Computed values

When S6Sb2Si3 (P-1, No. 2) is calculated with r²SCAN+rVV10, the first-step mass loss due to S release is 37.0 %.